Calculated properties

crystal & space group & system & functional & remark & result \\
\hline
tetragonal SnLaSe & I4/mmm & neutral Sn self-interstitial, 30 atoms per supercell & HSE06 & - & DOS near E$_F$ (about ±0.4 eV) 0.194 states/eV per atom \\
tetragonal Ga$_2$PtCo$_2$IrMn$_2$ & P$\bar{4}$m2 & neutral Ga on the Mn site, 32 atoms per supercell & r2SCAN+rVV10 & - & DOS near E$_F$ (about ±0.4 eV) 0.407 states/eV per atom; DOS spin polarization near E$_F$ 14.37 %; total magnetic moment per cell 34.86 μ_B; max. atomic spin moment m$_s$ 3.575 μ_B \\
orthorhombic Al$_{12}$WNb$_2$Ti & Cmm2 & neutral W on the Nb site (site 2 of 2), 48 atoms per supercell & HSE06 & - & DOS near E$_F$ (about ±0.4 eV) 0.134 states/eV per atom \\
tetragonal RuMoNb$_6$ & I4/mmm & substitutional Ir impurity at the Ru site, 1 out of 4 & optB88-vdW & - & DOS near E$_F$ (about ±0.4 eV) 0.734 states/eV per atom \\
monoclinic SnSi$_3$C$_2$Ge$_2$ & Pm & neutral Sn on the Si site (site 5 of 6), 32 atoms per supercell & LDA & - & DOS near E$_F$ (about ±0.4 eV) 0.086 states/eV per atom \\
monoclinic Cu$_2$Ni$_5$La$_5$ & C2/m & substitutional Y impurity at the La site (11-fold site), 1 out of 15 & HSE06 & - & DOS near E$_F$ (about ±0.4 eV) 0.522 states/eV per atom \\
La4SnAsS2 & P2/m & Si substituting for As, 1 in 4 & PBEsol & - & DOS near E$_F$ (about ±0.4 eV) 0.411 states/eV per atom \\
cubic Zn$_4$PtPd$_{12}$La$_6$ & Im$\bar{3}$m & well-separated dopants & HSE06 & - & DOS near E$_F$ (about ±0.4 eV) 0.326 states/eV per atom \\
tetragonal GaBa & I4/mmm & neutral missing Ga atom, 64 atoms per supercell & PBEsol & - & DOS near E$_F$ (about ±0.4 eV) 0.704 states/eV per atom \\
orthorhombic InAu$_{14}$Pd & Amm2 & neutral H interstitial defect, 32 atoms per supercell & HSEsol & - & DOS near E$_F$ (about ±0.4 eV) 0.239 states/eV per atom \\
orthorhombic Mo$_3$TiSe$_6$Te$_2$ & Imm2 & substitutional Br impurity at the Se site (next to 3 Mo), 1 out of 12 & LDA & - & DOS near E$_F$ (about ±0.4 eV) 0.336 states/eV per atom \\
CaPt6B2 & P-31m & neutral C interstitial, 27-atom cell & r2SCAN+SOC & - & DOS near E$_F$ (about ±0.4 eV) 0.257 states/eV per atom \\
tetragonal InMgCa & I4/mmm & neutral O interstitial defect, 30 atoms per supercell & PBEsol & - & DOS near E$_F$ (about ±0.4 eV) 0.639 states/eV per atom \\
tetragonal Al$_2$Pd$_4$La & I4/mmm & - & PBEsol & - & DOS near E$_F$ (about ±0.4 eV) 0.437 states/eV per atom; arithmetic mean of the Voigt and Reuss shear moduli 35.67 GPa; VRH Young's modulus 98.46 GPa; elastic stiffness constant C$_{11}$ 194.0 GPa; elastic stiffness constant C$_{12}$ 144.9 GPa; elastic stiffness constant C$_{13}$ 82.91 GPa \\
monoclinic VTa$_4$Ge$_3$ & C2/c & neutral missing Ge atom (next to 2 Ge and 8 Ta), 32 atoms per supercell & PBEsol & - & DOS near E$_F$ (about ±0.4 eV) 0.584 states/eV per atom \\
B1 CrN & - & substitutional Mg impurity at the Cr site, 1 out of 16 & MS1 & not the ground state & DOS near E$_F$ (about ±0.4 eV) 0.522 states/eV per atom; DOS spin polarization near E$_F$ 81.27 %; max. atomic spin moment m$_s$ 2.680 μ_B \\
triclinic Ti$_3$Zr$_4$N$_7$ & P$\bar{1}$ & - & AM05 & - & DOS near E$_F$ (about ±0.4 eV) 0.384 states/eV per atom \\
Zr2Sn & P4/nmm & - & BEEF-vdW & - & DOS near E$_F$ (about ±0.4 eV) 0.839 states/eV per atom \\
trigonal Sn$_8$Pt$_7$Ni & P$\bar{3}$m1 & - & BEEF-vdW & doubtful & DOS near E$_F$ (about ±0.4 eV) 0.361 states/eV per atom \\
hexagonal FeNbB$_4$ & P6/mmm & neutral missing Fe atom, 24 atoms per supercell & LDA & - & DOS near E$_F$ (about ±0.4 eV) 0.368 states/eV per atom \\
orthorhombic Ga$_2$Ba$_5$Sb & Fmmm & substitutional K impurity at the Ba site (4-fold site), 1 out of 20 & r2SCAN & - & DOS near E$_F$ (about ±0.4 eV) 0.871 states/eV per atom \\
hexagonal CuLaMg$_4$ & P$\bar{6}$2m & - & GAM & - & DOS near E$_F$ (about ±0.4 eV) 0.763 states/eV per atom \\
NpAu2Si2 & I4/mmm & - & r2SCAN & - & DOS near E$_F$ (about ±0.4 eV) 0.663 states/eV per atom; DOS spin polarization near E$_F$ 62.06 %; max. atomic spin moment m$_s$ 3.794 μ_B \\
cubic AgW$_3$ & Pm$\bar{3}$m & - & r2SCAN & - & DOS near E$_F$ (about ±0.4 eV) 0.539 states/eV per atom \\